Simulation summary

Ti [P63/mmc], free-standing 0.51 nm thick (10-10) film, 4 atomic layers, both faces Ti-terminated and cut 0.85 Å above the next layer, 300 K, current along [0001] | PBEsol on rescaled r2SCAN geometries (remark: not checked against measurements; a lower magnetic state may have been missed; functionals differ widely on its moments) | ballistic Landauer conductance per width 6.27 G₀/nm | ballistic conductance per unit cross-sectional area 0.966 ×10¹⁵ S/m² | ballistic conductance per unit area normalised by its bulk value 1.31 | σ/σ_bulk in the constant relaxation time approximation with τ = τ_bulk 0.925 | relative contribution of the majority spin channel to the total ballistic conductance 44 %
NiSi (nickel monosilicide) [Pnma], free-standing 1.28 nm thick (100) film, 20 atomic layers, both faces Si-terminated and cut 0.87 Å above the next Ni layer, with 5.4 H atoms/nm² adsorbed in an ordered layer on the top face, 300 K, current along [010] | RPBE on rescaled r2SCAN geometries (remark: not checked against measurements) | G_ball/W (ΔEF = -0.2 eV) 8.61 G₀/nm | G_ball/W (ΔEF = -0.1 eV) 7.83 G₀/nm | G_ball/W (ΔEF = +0.1 eV) 8.38 G₀/nm | G_ball/W (ΔEF = +0.2 eV) 8.38 G₀/nm
RuSi (ruthenium monosilicide) [Pm-3m], free-standing 2.27 nm thick (110) film, 11 atomic layers, 300 K, current along [001] | PBEsol on rescaled r2SCAN geometries (remark: not checked against measurements) | G_ball/W (ΔEF = -0.2 eV) 18.6 G₀/nm | G_ball/W (ΔEF = -0.1 eV) 18.6 G₀/nm | G_ball/W (ΔEF = +0.1 eV) 17.9 G₀/nm | G_ball/W (ΔEF = +0.2 eV) 17.1 G₀/nm
Ni [Fm-3m], free-standing 1.1 nm thick (110) film, 9 atomic layers, 300 K, current along [1-10] | r2SCAN on rescaled PBEsol geometries (remark: not checked against measurements) | ballistic Landauer conductance per width 21.3 G₀/nm | ballistic conductance per unit cross-sectional area 1.49 ×10¹⁵ S/m² | ballistic conductance per unit area normalised by its bulk value 0.880 | σ/σ_bulk in the constant relaxation time approximation with τ = τ_bulk 0.917 | relative contribution of the majority spin channel to the total ballistic conductance 40 %
Re (rhenium) [P6₃/mmc], free-standing 0.22 nm thick (0001) film, 1 atomic layer, 300 K, current along [1-100] | r2SCAN (remark: not checked against measurements; the relaxation wasn't fully converged; magnetic here, unlike the bulk, perhaps spuriously) | G_ball/W (ΔEF = -0.2 eV) 8.88 G₀/nm | G_ball/W (ΔEF = -0.1 eV) 8.98 G₀/nm | G_ball/W (ΔEF = +0.1 eV) 9.17 G₀/nm | G_ball/W (ΔEF = +0.2 eV) 9.24 G₀/nm
TaN (tantalum(III) nitride) [Fm-3m], free-standing 0.44 nm thick (100) film, 2 atomic layers, 300 K, current along [011] | r2SCAN (remark: not checked against measurements) | G_ball/W (ΔEF = -0.2 eV) 9.56 G₀/nm | G_ball/W (ΔEF = -0.1 eV) 9.92 G₀/nm | G_ball/W (ΔEF = +0.1 eV) 10.7 G₀/nm | G_ball/W (ΔEF = +0.2 eV) 10.8 G₀/nm
TaC (tantalum(IV) carbide) [Fm-3m], free-standing 1.11 nm thick (110) film, 7 atomic layers, 300 K, current along [001] | RPBE on rescaled r2SCAN geometries (remark: not checked against measurements) | ballistic Landauer conductance per width 10.2 G₀/nm | ballistic conductance per unit cross-sectional area 0.713 ×10¹⁵ S/m² | ballistic conductance per unit area normalised by its bulk value 0.767 | σ/σ_bulk in the constant relaxation time approximation with τ = τ_bulk 0.465
Rh [Fm-3m], free-standing 3.08 nm thick (111) film, 14 atomic layers, with 8 H atoms/nm² adsorbed in an ordered layer on the top face, 300 K, current along [1-21] | RPBE on rescaled r2SCAN geometries (remark: not checked against measurements; functionals differ widely on its moments) | G_ball/W (ΔEF = -0.2 eV) 69.0 G₀/nm | G_ball/W (ΔEF = -0.1 eV) 68.8 G₀/nm | G_ball/W (ΔEF = +0.1 eV) 66.2 G₀/nm | G_ball/W (ΔEF = +0.2 eV) 66.7 G₀/nm
HfSi2 [Cmcm], free-standing 1.18 nm thick (110) film, 20 atomic layers, both faces Si-terminated and cut 0.38 Å above the next Si layer, 300 K, current along [001] | RPBE on rescaled r2SCAN geometries (remark: not checked against measurements) | G_ball/W (ΔEF = -0.2 eV) 5.46 G₀/nm | G_ball/W (ΔEF = -0.1 eV) 4.42 G₀/nm | G_ball/W (ΔEF = +0.1 eV) 4.98 G₀/nm | G_ball/W (ΔEF = +0.2 eV) 4.62 G₀/nm
Os₂Al₃ [I4/mmm], free-standing 1.32 nm thick (110) film, 6 atomic layers, 300 K, current along [1-10] | r2SCAN (remark: not checked against measurements) | G_ball/W (ΔEF = -0.2 eV) 11.0 G₀/nm | G_ball/W (ΔEF = -0.1 eV) 11.0 G₀/nm | G_ball/W (ΔEF = +0.1 eV) 8.08 G₀/nm | G_ball/W (ΔEF = +0.2 eV) 6.47 G₀/nm
OsAl [Pm-3m], free-standing 0.43 nm thick (111) film, 5 atomic layers, both faces Al-terminated, 300 K, current along [1-21] | RPBE on rescaled r2SCAN geometries (remark: not checked against measurements; functionals differ widely on its moments) | G_ball/W (ΔEF = -0.2 eV) 6.19 G₀/nm | G_ball/W (ΔEF = -0.1 eV) 6.29 G₀/nm | G_ball/W (ΔEF = +0.1 eV) 5.23 G₀/nm | G_ball/W (ΔEF = +0.2 eV) 4.73 G₀/nm
Ta₂N (tantalum heminitride) [P-3m1], free-standing 2.45 nm thick (0001) film, 15 atomic layers, both faces Ta-terminated and cut 1.26 Å above the next N layer, 300 K, current along [1-100] | r2SCAN (remark: not checked against measurements) | ballistic Landauer conductance per width 16.5 G₀/nm | ballistic conductance per unit cross-sectional area 0.522 ×10¹⁵ S/m² | ballistic conductance per unit area normalised by its bulk value 0.740 | σ/σ_bulk in the constant relaxation time approximation with τ = τ_bulk 0.598
Al₃Hf [I4/mmm], free-standing 1.99 nm thick (001) film, D022 structure, 9 atomic layers, both faces Al-terminated, 300 K, current along [110] | r2SCAN (remark: not checked against measurements) | ballistic Landauer conductance per width 10.4 G₀/nm | ballistic conductance per unit cross-sectional area 0.404 ×10¹⁵ S/m² | ballistic conductance per unit area normalised by its bulk value 0.869 | σ/σ_bulk in the constant relaxation time approximation with τ = τ_bulk 0.616
Ag [Fm-3m], free-standing 1.19 nm thick (111) film, 5 atomic layers, with 6.9 O atoms/nm² adsorbed in an ordered layer on the top face, 300 K, current along [1-21] | PBEsol on rescaled r2SCAN geometries (remark: not checked against measurements) | ballistic Landauer conductance per width 10.2 G₀/nm | ballistic conductance per unit cross-sectional area 0.678 ×10¹⁵ S/m² | ballistic conductance per unit area normalised by its bulk value 0.765 | σ/σ_bulk in the constant relaxation time approximation with τ = τ_bulk 0.467 | relative contribution of the majority spin channel to the total ballistic conductance 54 % | fraction of the adsorbate-free film's ballistic conductance along the same lattice direction 0.784
Pd₂Si (dipalladium silicide) [P-62m], free-standing 0.19 nm thick (0001) film, 1 atomic layer, both faces Pd/Si-terminated and cut 1.75 Å above the next Pd/Si layer, 300 K, current along [11-20] | RPBE on rescaled r2SCAN geometries (remark: not checked against measurements) | ballistic Landauer conductance per width 3.28 G₀/nm | ballistic conductance per unit cross-sectional area 1.29 ×10¹⁵ S/m² | ballistic conductance per unit area normalised by its bulk value 3.59 | σ/σ_bulk in the constant relaxation time approximation with τ = τ_bulk 4.07
CoSi (cobalt monosilicide) [P2₁3], free-standing 1.77 nm thick (111) film, 28 atomic layers, unlike faces with the top one Co-terminated and cut 0.71 Å above the next Si layer, 300 K, current along [10-1] | r2SCAN (remark: not checked against measurements; magnetic here, unlike the bulk, perhaps spuriously; functionals differ widely on its moments) | ballistic Landauer conductance per width 1.61 G₀/nm | ballistic conductance per unit cross-sectional area 0.0704 ×10¹⁵ S/m² | ballistic conductance per unit area normalised by its bulk value 1.07 | σ/σ_bulk in the constant relaxation time approximation with τ = τ_bulk 0.825 | relative contribution of the majority spin channel to the total ballistic conductance 91 %
PdSi (palladium monosilicide) [Pnma], free-standing 1.68 nm thick (100) film, 24 atomic layers, both faces Si-terminated and cut 0.97 Å above the next Pd layer, 300 K, current along [001] | r2SCAN (remark: not checked against measurements) | ballistic Landauer conductance per width 7.76 G₀/nm | ballistic conductance per unit cross-sectional area 0.359 ×10¹⁵ S/m² | ballistic conductance per unit area normalised by its bulk value 0.785 | σ/σ_bulk in the constant relaxation time approximation with τ = τ_bulk 0.474
TaAs (tantalum monoarsenide) [I4₁md], free-standing 2.93 nm thick (001) film, 20 atomic layers, unlike faces with the top one Ta-terminated, 300 K, current along the more conductive in-plane <100> axis | r2SCAN (remark: not checked against measurements; magnetic here, unlike the bulk, perhaps spuriously) | ballistic Landauer conductance per width 6.80 G₀/nm | ballistic conductance per unit cross-sectional area 0.180 ×10¹⁵ S/m² | ballistic conductance per unit area normalised by its bulk value 4.41 | σ/σ_bulk in the constant relaxation time approximation with τ = τ_bulk 3.35 | relative contribution of the majority spin channel to the total ballistic conductance 46 %
CuAl₂ (copper dialuminide) [I4/mcm], free-standing 1.1 nm thick (100) film, 11 atomic layers, both faces Al-terminated and cut 1.09 Å above the next Al layer, with 3.5 Cl atoms/nm² adsorbed in an ordered layer on the top face, 300 K, current along [001] | RPBE on rescaled r2SCAN geometries (remark: not checked against measurements; partly reconstructed from the ideal cut) | G_ball/W (ΔEF = -0.2 eV) 12.5 G₀/nm | G_ball/W (ΔEF = -0.1 eV) 12.8 G₀/nm | G_ball/W (ΔEF = +0.1 eV) 11.3 G₀/nm | G_ball/W (ΔEF = +0.2 eV) 10.7 G₀/nm
OsSi [Pm-3m], free-standing 0.42 nm thick (111) film, 5 atomic layers, both faces Si-terminated, 300 K, current along [1-21] | PBEsol on rescaled r2SCAN geometries (remark: not checked against measurements) | G_ball/W (ΔEF = -0.2 eV) 3.29 G₀/nm | G_ball/W (ΔEF = -0.1 eV) 3.68 G₀/nm | G_ball/W (ΔEF = +0.1 eV) 4.03 G₀/nm | G_ball/W (ΔEF = +0.2 eV) 3.53 G₀/nm
AuAl2 [Fm-3m], free-standing 3.12 nm thick (111) film, 27 atomic layers, both faces Al-terminated and cut 0.87 Å above the next Au layer, 300 K, current along [10-1] | PBEsol on rescaled r2SCAN geometries (remark: not checked against measurements) | ballistic Landauer conductance per width 24.8 G₀/nm | ballistic conductance per unit cross-sectional area 0.616 ×10¹⁵ S/m² | ballistic conductance per unit area normalised by its bulk value 0.858 | σ/σ_bulk in the constant relaxation time approximation with τ = τ_bulk 0.637
Co [P63/mmc], free-standing 1.19 nm thick (0001) film, 6 atomic layers, with 9.6 O atoms/nm² adsorbed in an ordered layer on the top face, 300 K, current along [11-20] | r2SCAN on rescaled PBEsol geometries (remark: not checked against measurements) | ballistic Landauer conductance per width 11.4 G₀/nm | ballistic conductance per unit cross-sectional area 0.736 ×10¹⁵ S/m² | ballistic conductance per unit area normalised by its bulk value 0.694 | σ/σ_bulk in the constant relaxation time approximation with τ = τ_bulk 0.564 | relative contribution of the majority spin channel to the total ballistic conductance 46 %
Os [P63/mmc], free-standing 0.65 nm thick (0001) film, 3 atomic layers, with 7.7 N atoms/nm² adsorbed in an ordered layer on the top face, 300 K, current along [11-20] | r2SCAN (remark: not checked against measurements) | ballistic Landauer conductance per width 9.35 G₀/nm | ballistic conductance per unit cross-sectional area 1.12 ×10¹⁵ S/m² | ballistic conductance per unit area normalised by its bulk value 0.952 | σ/σ_bulk in the constant relaxation time approximation with τ = τ_bulk 0.548 | fraction of the adsorbate-free film's ballistic conductance along the same lattice direction 0.757
Ir (iridium) [Fm-3m], free-standing 3.95 nm thick (110) film, 29 atomic layers, 300 K, current along [001] | RPBE on rescaled r2SCAN geometries (remark: not checked against measurements; a lower magnetic state may have been missed) | ballistic Landauer conductance per width 67.0 G₀/nm | ballistic conductance per unit cross-sectional area 1.30 ×10¹⁵ S/m² | ballistic conductance per unit area normalised by its bulk value 0.648 | σ/σ_bulk in the constant relaxation time approximation with τ = τ_bulk 0.428
Pt (platinum) [Fm-3m], free-standing 1.13 nm thick (111) film, 5 atomic layers, with 7.5 Cl atoms/nm² adsorbed in an ordered layer on the top face, 300 K, current along [1-21] | r2SCAN on rescaled PBEsol geometries (remark: not checked against measurements; the adsorbed atoms are so close that they probably repel and overlap) | ballistic Landauer conductance per width 21.6 G₀/nm | ballistic conductance per unit cross-sectional area 1.47 ×10¹⁵ S/m² | ballistic conductance per unit area normalised by its bulk value 0.715 | σ/σ_bulk in the constant relaxation time approximation with τ = τ_bulk 0.476 | fraction of the adsorbate-free film's ballistic conductance along the same lattice direction 0.833
Ta₂Si (ditantalum silicide) [I4/mcm], free-standing 0.29 nm thick (110) film, 3 atomic layers, both faces Ta-terminated and cut 0.75 Å above the next Si layer, 300 K, current along [001] | r2SCAN (remark: not checked against measurements; the relaxation wasn't fully converged; magnetic here, unlike the bulk, perhaps spuriously; functionals differ widely on its moments) | ballistic Landauer conductance per width 3.23 G₀/nm | ballistic conductance per unit cross-sectional area 0.861 ×10¹⁵ S/m² | ballistic conductance per unit area normalised by its bulk value 1.66 | σ/σ_bulk in the constant relaxation time approximation with τ = τ_bulk 1.68 | relative contribution of the majority spin channel to the total ballistic conductance 46 %
Al₃Zr (zirconium trialuminide) [I4/mmm], free-standing 1.08 nm thick (001) film, D023 structure, 7 atomic layers, both faces Al-terminated and cut 2.14 Å above the next Al/Zr layer, 300 K, current along [110] | PBEsol on rescaled r2SCAN geometries (remark: not checked against measurements) | ballistic Landauer conductance per width 7.93 G₀/nm | ballistic conductance per unit cross-sectional area 0.572 ×10¹⁵ S/m² | ballistic conductance per unit area normalised by its bulk value 1.32 | σ/σ_bulk in the constant relaxation time approximation with τ = τ_bulk 1.17
PtAl [P213], free-standing 3.9 nm thick (100) film, 32 atomic layers, both faces Al/Pt-terminated and cut 0.92 Å above the next Al/Pt layer, 300 K, current along the less conductive in-plane <100> axis | r2SCAN (remark: not checked against measurements) | ballistic Landauer conductance per width 7.99 G₀/nm | ballistic conductance per unit cross-sectional area 0.159 ×10¹⁵ S/m² | ballistic conductance per unit area normalised by its bulk value 0.784 | σ/σ_bulk in the constant relaxation time approximation with τ = τ_bulk 0.766
Pt₂Si (diplatinum silicide) [I4/mmm], free-standing 0.81 nm thick (112) film, 4 atomic layers, 300 K, current along [1-10] | RPBE on rescaled r2SCAN geometries (remark: not checked against measurements) | G_ball/W (ΔEF = -0.2 eV) 5.83 G₀/nm | G_ball/W (ΔEF = -0.1 eV) 6.00 G₀/nm | G_ball/W (ΔEF = +0.1 eV) 5.64 G₀/nm | G_ball/W (ΔEF = +0.2 eV) 5.79 G₀/nm
ZrSi₂ (zirconium disilicide) [Cmcm], free-standing 3.22 nm thick (010) film, 21 atomic layers, both faces Si-terminated and cut 2.14 Å above the next Zr layer, 300 K, current along [100] | PBEsol + non-self-consistent spin-orbit coupling on rescaled r2SCAN geometries (remark: not checked against measurements) | ballistic Landauer conductance per width 14.2 G₀/nm | ballistic conductance per unit cross-sectional area 0.344 ×10¹⁵ S/m² | ballistic conductance per unit area normalised by its bulk value 1.01 | σ/σ_bulk in the constant relaxation time approximation with τ = τ_bulk 0.814
NbAs [I41md], free-standing 2.95 nm thick (001) film, 20 atomic layers, unlike faces with the top one Nb-terminated, with 8.3 F atoms/nm² adsorbed in an ordered layer on the top face, 300 K, current along the less conductive in-plane <100> axis | PBEsol + non-self-consistent spin-orbit coupling on rescaled r2SCAN geometries (remark: not checked against measurements) | G_ball/W (ΔEF = -0.2 eV) 10.1 G₀/nm | G_ball/W (ΔEF = -0.1 eV) 7.79 G₀/nm | G_ball/W (ΔEF = +0.1 eV) 4.52 G₀/nm | G_ball/W (ΔEF = +0.2 eV) 5.18 G₀/nm
HfN [Fm-3m], free-standing 2.93 nm thick (100) film, 13 atomic layers, 300 K, current along [001] | r2SCAN (remark: not checked against measurements) | ballistic Landauer conductance per width 35.4 G₀/nm | ballistic conductance per unit cross-sectional area 0.936 ×10¹⁵ S/m² | ballistic conductance per unit area normalised by its bulk value 0.874 | σ/σ_bulk in the constant relaxation time approximation with τ = τ_bulk 0.786